Crystal; Case; Functional; Remark; Desorption energy of the etch product [eV]
adsorbate-free hexagonal La2O3(0001) surface; reaction La(acac)3* + 3 H* (on O) → La vacancy holding 3 H + La(acac)3(g) at a top La atom (originally bonded to 6 O), 1.20 nm² cell; rev-vdW-DF2//r2SCAN+rVV10; "not checked against measurements; a state may be metastable; crowded by its periodic images"; 3.62
chlorinated monoclinic HfO2(-111) surface at a Cl coverage of 9.2 nm⁻²; reaction Hf(CH3)3* + Cl* → Hf vacancy + HfCl(CH3)3(g) at a top Hf atom (originally bonded to 4 O and 3 Cl), 1.31 nm² cell; RPBE//r2SCAN+rVV10; "not checked against measurements; includes the strain of a crowded layer; may include a rearrangement of the surface"; -0.50
clean (111) surface of bixbyite In2O3; reaction In(tfac)3* + 3 H* (on O) → In vacancy holding 3 H + In(tfac)3(g) (tfac = trifluoroacetylacetonate) at a top In atom (originally bonded to 5 O), 1.78 nm² cell; HSE06-D3(BJ)//r2SCAN+rVV10; "not checked against measurements; a state may be metastable; crowded by its periodic images"; 3.68
fluorinated (-111)-oriented slab of monoclinic ZrO2 with 18.0 × 10¹⁴ fluorine atoms per cm²; reaction ZrCl2* + 2 F* → Zr vacancy + ZrF2Cl2(g) at a top Zr atom (originally bonded to already come out onto the surface, 6.4 Å from its site, and has 6 F), in a rebuilt form of the surface, 1.33 nm² cell; rev-vdW-DF2//r2SCAN+rVV10; "not checked against measurements; the surface has many rebuilt forms, and lower ones may exist; the surface is metastable, as it has a lower form"; 1.94